Calculated properties

According to r2SCAN+U+rVV10, NiNb$_{2}$F$_{12}$ [#148] has a density ρ of 4.05 g/cm³.